trigonal Pt2SSe3 (space group P-3m1) (temperature: 300) was studied in Boltzmann equation in r2SCAN+rVV10, where its average lattice thermal conductivity at 300 K (r2SCAN+rVV10) equals 43.6 W m⁻¹ K⁻¹, its lowest principal lattice thermal conductivity at 300 K from the phonon Boltzmann equation with r2SCAN force constants equals 0.97 W m⁻¹ K⁻¹, its κ_L,max/κ_L,min at 300 K (r2SCAN, BTE) equals 66.77, its average frequency-normalised phonon linewidth at 300 K (Boltzmann transport, r2SCAN) equals 0.31 % and its coherence fraction κ_C/(κ_P + κ_C) at 300 K from r2SCAN BTE calculations equals 0.28 %.